DFT results

K4TaNb3S12 (R3m, rhombohedral) was studied in GGA-PBEsol, where its ρ_calc equals 3.642 g cm⁻³, its average distance from each atom to its closest neighbor equals 2.497 angstrom, its cell length a equals 13.64 angstrom, its unit-cell parameter c equals 8.489 angstrom, its mean interatomic distance between niobium and its 3 nearest neighbouring atoms equals 2.276 angstrom and its mean interatomic distance between tantalum and its 3 nearest neighbouring atoms equals 2.286 angstrom. Within GGA-PBE, Ba3Zr2TiO9 (P-3m1) is found to have a ρ_calc of 6.061 g cm⁻³, an average distance from each atom to its closest neighbor of 2.222 angstrom, a cell length a of 5.876 angstrom, a unit-cell parameter c of 7.204 angstrom and a mean interatomic distance between barium and its 3 nearest neighbouring atoms of 2.922 angstrom. CsKAg2TiTe4 (Pma2, orthorhombic) was studied in r²SCAN, where its ρ_calc equals 4.963 g cm⁻³, its average distance from each atom to its closest neighbor equals 2.938 angstrom, its cell length a equals 15.02 angstrom, its lattice parameter b equals 6.494 angstrom, its unit-cell parameter c equals 6.492 angstrom and its mean interatomic distance between cesium and its 18 nearest neighbouring atoms equals 4.236 angstrom. VGaO3 (R-3, rhombohedral) was studied in GGA-PBEsol, where its ρ_calc equals 5.705 g cm⁻³, its average distance from each atom to its closest neighbor equals 1.930 angstrom, its cell length a equals 4.965 angstrom, its unit-cell parameter c equals 13.80 angstrom and its mean interatomic distance between gallium and its 6 nearest neighbouring atoms equals 2.006 angstrom. Hg4SeTeS2 (Pmm2, orthorhombic) was studied in GGA-PBEsol, where its ρ_calc equals 7.811 g cm⁻³, its average distance from each atom to its closest neighbor equals 2.611 angstrom, its cell length a equals 4.320 angstrom, its lattice parameter b equals 8.647 angstrom, its unit-cell parameter c equals 6.106 angstrom and its mean interatomic distance between tellurium and its 4 nearest neighbouring atoms equals 2.784 angstrom. Ca2TiSnO6 (P4/mmm) was studied in r²SCAN, where its ρ_calc equals 4.640 g cm⁻³, its average distance from each atom to its closest neighbor equals 2.112 angstrom, its cell length a equals 5.570 angstrom, its unit-cell parameter c equals 3.954 angstrom and its mean interatomic distance between calcium and its 12 nearest neighbouring atoms equals 2.789 angstrom. ordered Sn0.25Si0.25Ge0.5 (P-4m2, tetragonal) was studied in r²SCAN, where its ρ_calc equals 4.899 g cm⁻³, its average distance from each atom to its closest neighbor equals 2.485 angstrom, its mean interatomic distance between silicon and its 4 nearest neighbouring atoms equals 2.444 angstrom and its mean interatomic distance between tin and its 4 nearest neighbouring atoms equals 2.609 angstrom. Within GGA-PBEsol, RbH2ZnOI3 (Cc, monoclinic) is found to have a ρ_calc of 3.999 g cm⁻³, an average distance from each atom to its closest neighbor of 2.021 angstrom, a cell length a of 10.80 angstrom, a lattice parameter b of 10.24 angstrom, a unit-cell parameter c of 8.250 angstrom and a β angle of the conventional unit cell of 90.22 degrees. Within GGA-PBE, WHfO4 (P-42_1m, tetragonal) is found to have a ρ_calc of 9.707 g cm⁻³, an average distance from each atom to its closest neighbor of 2.007 angstrom, a cell length a of 4.929 angstrom, a unit-cell parameter c of 6.003 angstrom and a mean interatomic distance between hafnium and its 6 nearest neighbouring atoms of 2.143 angstrom. Mg3ZnCd2Te6 (P31m, trigonal) was studied in r²SCAN, where its ρ_calc equals 4.683 g cm⁻³, its average distance from each atom to its closest neighbor equals 2.743 angstrom, its cell length a equals 7.880 angstrom, its unit-cell parameter c equals 7.442 angstrom, its mean interatomic distance between zinc and its 4 nearest neighbouring atoms equals 2.662 angstrom and its mean interatomic distance between cadmium and its 4 nearest neighbouring atoms equals 2.849 angstrom. LaWB4 (Cmmm, orthorhombic) was studied in r²SCAN, where its ρ_calc equals 8.729 g cm⁻³, its average distance from each atom to its closest neighbor equals 2.064 angstrom, its cell length a equals 7.619 angstrom, its lattice parameter b equals 9.757 angstrom, its unit-cell parameter c equals 3.746 angstrom and its mean interatomic distance between lanthanum and its 18 nearest neighbouring atoms equals 2.946 angstrom. Experimentally, LiNbO3 (R3c) has a density of 4.64 g/cm³ (trigonal, X-ray density) and a = 5.147, c = 13.856 Å (stoichiometric, hexagonal axes). ferroelectric lithium niobate was studied in GGA-PBEsol, where its ρ_calc equals 4.673 g cm⁻³, its average distance from each atom to its closest neighbor equals 1.917 angstrom, its cell length a equals 5.133 angstrom and its mean interatomic distance between niobium and its 6 nearest neighbouring atoms equals 1.997 angstrom.